DFT results

When a Si vacancy near the interface of nitrided SiO2 on the polar faces of 4H-SiC (3.2 Å into the 4H-SiC from interface 1, the Si face, (0001), of 4H-SiC against nitrided SiO2, at a site bonded to 4 C) is calculated with HSE (remark: one site in one model; the defect moves or rebonds away from this site; its rebonding leaves an atom further out short of a bond; a broken-symmetry spin state; this method missed its lab check), the E_t − E_v (+1/0), 4H-SiC is 1.80 eV, the +1/0 ionization level below the CBM of 4H-SiC is 1.33 eV, the E(+1/0) − E_V, with E_V of amorphous SiO2 is 4.32 eV and the E_c − E(+1/0), amorphous SiO2 is 3.15 eV.